Computed values

According to PBEsol on HSE06 geometries, an O vacancy (charge +2; 5.3 Å into the amorphous HfO2 from the interface; nearest its centre are O at 0.4 Å, Hf at 2.1 Å and Hf at 2.1 Å) in a stack of HfO2 on Si(001) (remark: atoms' shifts narrowly missed their lab check; one small model of the interface; includes a wider rearrangement of the stack; atoms move off their sites; the defect has rebonded away from its first site) has a change in O 1s binding energy on introducing the defect (initial-state model, single-atom value, highest among 3 kinds of site 2.6 Å from the defect centre) of 0.68 eV, an initial-state O 1s binding energy shift due to the defect, for a single atom 2.7 Å from the defect centre of 0.73 eV, an initial-state O 1s binding energy shift due to the defect, for a single atom 2.8 Å from the defect centre of 0.54 eV, an average initial-state O 1s BE shift due to the defect for the 2 atoms in the lower-valued of 2 groups 3.1 Å from its center of 0.43 eV, an initial-state O 1s BE shift due to the defect for the atom with the higher of 2 distinct values 3.1 Å from its center of 0.61 eV and an initial-state O 1s binding energy shift due to the defect, for a single atom 3.2 Å from the defect centre of 0.32 eV.
According to PBEsol on HSE06 geometries, an O vacancy with added 2 H (charge +4; 0.7 Å into the amorphous HfO2 from the interface; nearest its centre are O at 0.4 Å, H at 0.7 Å and Zn at 2.0 Å) in a stack of amorphous HfO₂/amorphous In₃GaZn₂O₈ heterostructure (remark: atoms' shifts narrowly missed their lab check; one small model of the interface; includes a wider rearrangement of the stack; the passivant doesn't stay bonded at the defect) has a defect-induced O 1s core-level binding energy shift (initial-state approximation, single atom at 2.7 Å from the defect centre, lower-valued of 2 groups there) of 0.45 eV, an initial-state O 1s BE shift due to the defect for the atom with the higher of 2 distinct values 2.7 Å from its center of 0.73 eV, an initial-state O 1s binding energy shift due to the defect, for a single atom 2.9 Å from the defect centre of 0.37 eV, an initial-state O 1s binding energy shift due to the defect, for a single atom 3.0 Å from the defect centre of 1.36 eV, an initial-state Hf 4f binding energy shift due to the defect, for a single atom 3.4 Å from the defect centre of 0.54 eV and an initial-state In 3d binding energy shift due to the defect, for a single atom 3.5 Å from the defect centre of 0.60 eV.